Li₆SnI₈ [Fm3̄m, No. 225] by r²SCAN + SOC => spin-splitting energy ΔE (VB) 0.00 meV, α (VB spin splitting) 0.00 eV Å, spin-orbit-induced spin splitting in the conduction band 0.00 meV, conduction-band spin-splitting coefficient α 0.00 eV Å
BaPt₂S₃ [P4₁2₁2, No. 92] by r²SCAN + SOC => spin-splitting energy ΔE (VB) 0.00 meV, α (VB spin splitting) 0.06 eV Å, spin-orbit-induced spin splitting in the conduction band 10 meV
Hf₂PtCu [P2₁/m, No. 11] by r2SCAN => single-crystal elastic constant C46 3.2 GPa
CaB4S7 [Pmn21] by r2SCAN => single-crystal elastic constant C11 114 GPa, single-crystal elastic constant C12 26.0 GPa, single-crystal elastic constant C13 24.4 GPa, single-crystal elastic constant C22 147 GPa, single-crystal elastic constant C23 11.0 GPa, single-crystal elastic constant C33 153 GPa
Er₂FeGa₈ [P4/mmm, No. 123] by r2SCAN => bulk elastic modulus 81 GPa
BaSc₄S₆ [Cmcm, No. 63] by r2SCAN => 5p-projected electron count per Ba site in the occupied bands 6.0, centre of gravity of the occupied Ba 5p states with respect to the Fermi energy -13.77 eV, 3d-projected electron count per Sc site in the occupied bands 1.8, 3p-projected electron count per S site in the occupied bands 4.9, centre of gravity of the occupied S 3p states with respect to the Fermi energy -4.53 eV
NaLaRu₂O₈ [P1, No. 1] by r2SCAN => 5d-projected electron count per La site in the occupied bands 1.1, DOS-weighted average of E − E_VBM over occupied La 5d states -4.15 eV, 4f-projected electron count per La site in the occupied bands 0.2, DOS-weighted average of E − E_VBM over occupied La 4f states -2.94 eV, 4d-projected electron count per Ru site in the occupied bands 5.4, DOS-weighted average of E − E_VBM over occupied Ru 4d states -5.38 eV
Pu2(CN2)3 [C2/m] by r2SCAN => 6d-projected electron count per Pu site in the occupied bands 1.3, DOS-weighted average of E − E_VBM over occupied Pu 6d states -5.89 eV, 5f-projected electron count per Pu site in the occupied bands 5.2, DOS-weighted average of E − E_VBM over occupied Pu 5f states -1.02 eV, 2p-projected electron count per C site in the occupied bands 1.9, DOS-weighted average of E − E_VBM over occupied C 2p states -6.66 eV
Sc3Zn2Al3 [Cmcm] by r2SCAN => μ_0M_s 0.060 T, spin polarisation at the Fermi level 27 %
ScNbFeRu [P4mm, No. 99] by r2SCAN => formation enthalpy -0.27 eV per atom
La₅BiSb₄ [R3̄m, No. 166] by HSE06 => computed fundamental gap including spin–orbit effects 0.00 eV
grandidierite MgAl₃SiO₆(BO₃) by r2SCAN => valence-band separation E_v1 − E_v2 0.00 eV
K₂HgPu₃O₁₂ [C2/m, No. 12] by r2SCAN => shortest Pu–O distance 1.76 Å, shortest Hg–O distance 2.26 Å, shortest K–O distance 2.63 Å
beta-zirconium diiodide by r²SCAN+rVV10 => bulk/shear modulus ratio 1.73, longitudinal speed of sound 2.83 km s⁻¹, transverse speed of sound 1.62 km s⁻¹, average elastic wave velocity v_m 1.80 km s⁻¹, Debye temperature (Θ_D) 169 K, minimum lattice thermal conductivity 0.33 W/(m K)
Ga₃Se₄ [P4̄3m, No. 215] by r²SCAN+rVV10 => density 4.93 g/cm³
CoSc₆Br₁₀ [P1̄, No. 2] by HSE06 => computed band gap 0.97 eV